{"compound": "Cu2GeO2", "space_group": "C2/c", "method": "PBE", "remark": "doubtful", "hole mass (harmonic mean over directions) [m_e]": 1.452}
{"compound": "HfSn3O8", "space_group": "R-3m", "method": "PBEsol", "hole mass (harmonic mean over directions) [m_e]": 1.703}